Simulation summary

Task: estimate the rSCAN result for a two-dimensional (2D) nanosheet of rhombohedral NiSO (#160) (1L nanosheet) (remark: doubtful).
Answer: VBM depth below vacuum 5.91 eV

Q: What does r2SCAN+D3(BJ) give for a sheet of 2H-SnS2 (P-3m1) (1 layer)?
A: The VBM depth below vacuum is 7.08 eV.
When SnS2 (P-3m1) is measured, the ionisation energy is 6.44 eV (single crystal, 300 K, slight surface contamination, possible band bending, XPS).

Q: What does HSE06@PBE give for the (100) face of orthorhombic SiO2 (silica) (#33) (thickness t = 5.1 Å)?
A: The VBM depth below vacuum is 9.76 eV.
In the lab, SiO2 (amorphous) shows an ionisation energy of 9.4 eV.

Q: What does HSE give for the (001) face of wolframite nickel tungstate (thickness t = 4.9 Å)?
A: The VBM depth below vacuum is 8.25 eV.

Q: What does PBEsol+D3 give for the (11-20) face of trigonal MgGeN2 (magnesium germanium nitride) (#156) (thickness t = 9.6 Å)?
A: The VBM depth below vacuum is 4.65 eV.

Task: estimate the PBE0@PBE result for the (110) surface of GeSiO4 (I41md) (4.3 Å film).
Answer: VBM depth below vacuum 10.43 eV

Task: estimate the rVV10 result for the (11-20) face of trigonal AlGaInAs3 (#156) (thickness t = 8.3 Å).
Answer: VBM depth below vacuum 5.16 eV

Task: estimate the r2SCAN+D3(BJ) result for a sheet of AlIn3Se4 (P1) (2 layers) (remark: doubtful).
Answer: VBM depth below vacuum 5.60 eV

Task: estimate the HSE06@PBE result for the (311) surface of diamond cubic Si (Fd-3m) (9.8 Å film, hydrogen-capped).
Answer: VBM depth below vacuum 5.36 eV

Q: What does GGA-PBEsol give for the (010) face of orthorhombic Ta2O5 (tantalum pentoxide) (#65) (thickness t = 13.0 Å)?
A: The VBM depth below vacuum is 5.64 eV.

Q: What does GGA-PBEsol give for a two-dimensional (2D) nanosheet of monoclinic W3S5Te (#8) (2-layer stack) (remark: doubtful)?
A: The VBM depth below vacuum is 4.46 eV.

Task: estimate the HSE03 result for the Al_Ge defect (site 2 of 2) in a sheet of GeAsSe (1 of 8 replaced).
Answer: VBM depth below vacuum 5.92 eV

Task: estimate the HSE06@PBE result for a two-dimensional (2D) nanosheet of monoclinic BiSbSe3 (#8) (1L nanosheet) (remark: doubtful).
Answer: VBM depth below vacuum 6.17 eV

Task: estimate the HSE result for a sheet of HfO2.
Answer: VBM depth below vacuum 9.03 eV

Q: What does GGA-PBEsol give for the (11-20) face of WZ aluminum arsenide (thickness t = 4.0 Å)?
A: The VBM depth below vacuum is 5.75 eV.
Experimentally, AlAs (F-43m) has an ionisation energy of 6 eV.

Task: estimate the r2SCAN+rVV10 result for a two-dimensional (2D) nanosheet of monoclinic MoSeTe (#8) (2-layer stack) (remark: doubtful).
Answer: VBM depth below vacuum 4.30 eV